Simulation summary

1. PbMg6O8 in No. 225: PBEsol Voigt–Reuss–Hill shear modulus 84.46 GPa, Young's modulus (Voigt–Reuss–Hill average) 206.6 GPa, c11 203.9 GPa, c12 84.57 GPa, c44 106.6 GPa